Simulation summary

When TeS (P1) is calculated with r2SCAN+rVV10, the 1D u_rms(Te) at 0 K is 0.045 Å and the 1D u_rms(S) at 0 K is 0.061 Å.

When Cs8As2Se (#71) is calculated with r2SCAN+rVV10 shifted to the HSE06 gap, the optical absorption coefficient for vertical transitions at a wavelength of 589 nm is 21 per μm.

When NaInGe2O6 (#15) is calculated with r2SCAN, the 1D u_rms(Na) at 298 K is 0.132 Å, the 1D u_rms(In) at 298 K is 0.072 Å, the 1D u_rms(Ge) at 298 K is 0.072 Å and the 1D u_rms(O) at 298 K is 0.095 Å.

We ran r2SCAN on the 193Ir Mössbauer spectrum of Ca2Ni3IrSn4 (#115) and found that its ΔEQ(Ir) is -0.38 mm/s, its Vzz(Ir) is -2.48 ×10²¹ V/m² and its η of the EFG at Ir is 0.00.

When Sr2Cu4AuGe3 (P-4m2) is calculated with r2SCAN, the magnitude of the Au quadrupole coupling constant is 255 MHz and the max. NQR freq. (Au) is 128 MHz.

When VNi6Ge (#123) is calculated with r2SCAN+SOC, the magnetocrystalline anisotropy energy per unit volume is -0.011 MJ/m³ and the E_MCA is -0.0058 meV per magnetic atom.

When n-type conduction in Ag4P2S7 (#15) is calculated with r2SCAN+SOC, the maximum power factor per unit relaxation time (PF/τ) at 600 K is 16 ×10¹⁰ W/(m K² s) and the maximum power factor per unit relaxation time (PF/τ) at 900 K is 23 ×10¹⁰ W/(m K² s).

We ran HSE06 on Ca3Ce2UN6 (#12) and found that its calculated VBM–CBM gap is 0.70 eV.

We ran r2SCAN on the 193Ir Mössbauer spectrum of CaIrTeO6 (P-31c) and found that its ΔEQ(Ir) is -4.57 mm/s, its Vzz(Ir) is -29.5 ×10²¹ V/m² and its η of the EFG at Ir is 0.17.

In experiments on Fe0.6Co0.4 (alloy), the magnetic anisotropy constant is 0.0045 MJ/m³ (293 K, K1; composition in %). When Fe3Co2 (#139) is calculated with r2SCAN+SOC, the magnetocrystalline anisotropy energy per unit volume is 0.036 MJ/m³ and the E_MCA is 0.0026 meV per magnetic atom.

We ran r2SCAN+SOC on electrons in La2SiO5 (C2/c) and found that its thermopower at 600 K for a doping level of 1e+21 cm⁻³ is -15 uV/K.

When a Li atom occupying a Mo lattice site (Li_Mo) in 2H-molybdenum disulphide is calculated with HSE06 (remark: further charges may be stable), the zero-phonon transition energy for hole capture by the q = -2 defect is 0.90 eV, the reorganization energy for hole capture by the q = -2 defect is 0.04 eV, the emission peak energy for radiative hole capture in charge state -2 is 0.86 eV and the emission FWHM at 300 K for hole capture in charge state -2 is 0.11 eV.

When the 197Au Mössbauer spectrum of Au2GeTe (R-3m) is calculated with r2SCAN, the ΔEQ(Au) is 0.29 mm/s, the Vzz(Au) is 2.72 ×10²¹ V/m² and the η of the EFG at Au is 0.00.

We ran r2SCAN+rVV10 on Rb3Bi3NpS8 (#166) and found that its number of electrons in occupied 5f states per Np atom is 3.9, its band center ε_5f − E_VBM of occupied Np states is -0.77 eV, its number of electrons in occupied 3p states per S atom is 4.8 and its band center ε_3p − E_VBM of occupied S states is -2.15 eV.

We ran r2SCAN on Li6IrO6 (R-3) and found that its magnitude of the Ir quadrupole coupling constant is 11.7 MHz and its max. NQR freq. (Ir) is 5.87 MHz.

We ran HSE06 on BiMnCr2O8 (Cmmm) and found that its largest sphere-integrated Mn moment magnitude is 2.64 Bohr magnetons, its largest sphere-integrated Cr moment magnitude is 2.33 Bohr magnetons and its largest sphere-integrated O moment magnitude is 0.36 Bohr magnetons.